1. Langmuir–Hinshelwood step NH3* + F* → NH2* + HF* on the (111) surface of Rh precovered with 11.9 F per nm², cell cross-section 1.01 nm^2: optB88-vdW//rev-vdW-DF2 (remark: the same calculation in rev-vdW-DF2 missed its lab check on clean surfaces' barriers; an adsorbed state may be short-lived; the layer rearranges into a higher form than its reference, and a lower one may exist; the barrier may be too high, as the path starts above the reactants' lowest state; the saddle has no imaginary mode on a rigid slab) Ea of the reverse step, with the products adsorbed apart as the reference 1.59 eV
2. the reaction SiH3Cl* → SiH3* + Cl* on Si-terminated IrSi(011) (axes b < a < c) precovered with 4.4 PF3 per nm², 1.57 nm² cell: RPBE//rev-vdW-DF2 (remark: an adsorbed state may be short-lived; only an estimate, as no saddle converged) Ea of the reverse step, with the products adsorbed apart as the reference 1.16 eV
3. H elimination from adsorbed SiH2Cl2 to adsorbed SiHCl2 on Si-terminated PtSi(011) (lattice axes b < a < c) carrying 17.7 Pt/nm², cell cross-section 1.58 nm^2: r²SCAN+rVV10//rev-vdW-DF2 (remark: the same calculation in rev-vdW-DF2 missed its lab check on clean surfaces' barriers; an adsorbed state may be short-lived) Ea of the reverse step, with the products adsorbed apart as the reference 1.37 eV
4. dissociation of adsorbed MoOCl4 into adsorbed MoCl4 and O on Cl-precovered Mo(321) (7.2 Cl atoms per nm²), cell cross-section 1.11 nm^2: optB88-vdW//rev-vdW-DF2 (remark: the same calculation in rev-vdW-DF2 missed its lab check on clean surfaces' barriers; the layer rearranges into a higher form than its reference, and a lower one may exist; an adsorbed state may be short-lived; it may split as it lands; further bonds break past the saddle) Ea of the reverse step, with the products adsorbed apart as the reference 1.40 eV